Computed values

MnAlGe [Pmmn, No. 59], spins up-up-down-down; GGA-PBEsol; a-axis length 3.894 angstrom; cell length b 3.846 angstrom; cell parameter along the c axis 5.807 angstrom; calculated density 5.902 g/cm^3; avg. NN distance rNN 2.502 angstrom [observed: MnAlGe (tetragonal, P4/nmm): density 5.65 g/cm³]
Ta5Nb3 [P4/mmm, No. 123], +0.75% biaxial strain in the (001) plane; r²SCAN; a-axis length 3.330 angstrom; cell parameter along the c axis 13.12 angstrom; calculated density 13.50 g/cm^3; avg. NN distance rNN 2.864 angstrom; minimum first-shell coordination distance d_min of Nb 2.862 angstrom; longest Nb bond length in the first coordination shell 2.871 angstrom
W2Ir3Co3 [P-6m2, No. 187]; GGA-PBEsol; a-axis length 5.352 angstrom; cell parameter along the c axis 4.184 angstrom; calculated density 17.93 g/cm^3; avg. NN distance rNN 2.595 angstrom
SnSi4C3Ge2 [Imm2, No. 44]; r²SCAN+rVV10; a-axis length 3.116 angstrom; cell length b 3.226 angstrom; cell parameter along the c axis 31.79 angstrom; calculated density 4.285 g/cm^3; avg. NN distance rNN 2.025 angstrom
SnH2F2 [C2/c, No. 15]; r²SCAN+D3(BJ) (remark: doubtful); a-axis length 8.333 angstrom; cell length b 4.443 angstrom; average of the 4 shortest interatomic distances from the Sn site 1.881 angstrom
CuZnP2O7 [C2, No. 5]; r²SCAN; a-axis length 6.694 angstrom; cell length b 8.202 angstrom; cell parameter along the c axis 4.534 angstrom; calculated density 4.231 g/cm^3; avg. NN distance rNN 1.603 angstrom
Pt5PdCo6 [Immm, No. 71], +0.8% biaxial strain in the (001) plane; GGA-PBEsol; a-axis length 3.782 angstrom; cell length b 7.392 angstrom; cell parameter along the c axis 11.16 angstrom; calculated density 15.28 g/cm^3; avg. NN distance rNN 2.617 angstrom; minimum first-shell coordination distance d_min of Pd 2.625 angstrom
IrRu5 [Cmmm, No. 65], -3% biaxial strain in the (001) plane; r²SCAN; a-axis length 3.687 angstrom; cell length b 11.05 angstrom; cell parameter along the c axis 3.907 angstrom; calculated density 14.55 g/cm^3; avg. NN distance rNN 2.597 angstrom; minimum first-shell coordination distance d_min of Ru 2.582 angstrom